* Li$_{2}$Pt (P$\bar{3}$m1): phonons alone in r2SCAN, at 300 K electronic mean free path ℓ at T = 300 K calculated with r²SCAN 22.5 nm
* CaBeSiO$_{4}$ (Cc): r2SCAN, static, by perturbation theory static Kurtz–Perry coefficient d$_{KP}$ 0.63 pm/V, static SHG d$_{max}$ (parallel polarizations) 0.93 pm/V
* rock-salt thorium monoselenide: DFT-r2SCAN mass density 9.84 g cm⁻³, cohesive energy 5.95 eV/atom, Fermi-level density of states 0.72 per eV per atom [lab value: density = 10.18 g/cm³ (NaCl type, X-ray density, X-ray diffraction)]
* Mg2GeO4 (Fd-3m): DFT-HSE06 formation energy -2.42 eV/atom